[r²SCAN+rVV10] intact Si–Si bond close to the Si4O5N2/Si(001) interface, 0.1 Å into the amorphous Si4O5N2 from interface 2, total charge 0, reaction: among the atoms of Si-Si + H2O, a step that breaks Si-Si and O-H and forms Si-H, Si-O and Si-H (remark: one path at one site in one model; a more direct path may be much lower; not checked against measurements): E_TS relative to neutral site + H2O(g) = 1.92 eV
[r²SCAN+rVV10] clean TiN(100) surface, (1-ethyl-1,4-cyclohexadiene)(ethylbenzene)ruthenium adsorbed on a full inhibitor layer of acetylacetone (enol) (bound by Hacac → C5H7O2* + ½ H2; 3.4 per nm²), 1.78 nm² cell (remark: not checked against measurements): energy change on adsorption of the intact molecule (negative if bound) = -0.70 eV